Simulation summary

rutile IrO2, uniaxial [100] strain of -1%
functional: WC
electronic density of states near the Fermi level (within about 0.2 eV): 0.483 states/eV per atom

Ba2TiMnO6 in Fm-3m
functional: PBEsol+SOC
remark: not the ground state
maximum local spin moment: 2.606 μ_B
largest absolute orbital contribution to an atom's magnetic moment: 0.022 μ_B

ZrNbAl3Ga in R3m
functional: SCAN+rVV10
electronic density of states near the Fermi level (within about 0.4 eV): 0.378 states/eV per atom
enthalpy of mixing ΔH_mix from the F-43m end members ZrNbAl4 and ZrNbGa4: -38.52 meV/atom

Cu2As in Fm-3m
functional: LDA
electronic density of states near the Fermi level (within about 0.2 eV): 0.369 states/eV per atom
average vF: 8.371 10⁵ m/s

L12 ZrAl3
functional: GGA-PBEsol
minimum optical phonon frequency ω_min at the Γ point (imaginary modes negative): 214.5 cm-1

Ti2HfMo2 in R-3m, lattice fixed to that of Ti2TaMo2
functional: GGA-PBEsol
electronic density of states near the Fermi level (within about 0.2 eV): 1.237 states/eV per atom
unscreened plasma energy averaged over polarisation directions: 4.487 eV
ωp (basal plane): 3.869 eV
c-axis Drude plasma frequency: 5.518 eV
direction-averaged ρλ: 8.427 10⁻¹⁶ Ω m²
product of resistivity and electron mean free path in the ab plane: 10.51 10⁻¹⁶ Ω m²

RbYSTe in R3m
functional: PET-MAD-S 1.6 (machine-learned potential)
average volume per atom: 32 Å³ per atom

Ca2AlSi3 in Imm2
functional: optB88-vdW
average volume per atom: 21 Å³ per atom

YRuIr in Imma, +3% biaxial strain in the (001) plane, other dimensions held
functional: r²SCAN
minimum optical phonon frequency ω_min at the Γ point (imaginary modes negative): -50.19 cm-1

ordered In0.75Al0.25Sb0.5As0.5 in R3m
functional: r²SCAN
remark: without LO-TO splitting
ω_max(Γ): 347 cm-1

TaRu3In2 in P4/mmm
functional: r²SCAN
lattice parameter a: 3.183 Å
unit cell dimension c: 9.578 Å
density: 12.22 g cm⁻³
mean nearest-neighbour distance: 2.724 Å

Mg2CdTe3 in Cmc2_1
functional: GGA-PBEsol
remark: without LO-TO splitting
ω_max(Γ): 254 cm-1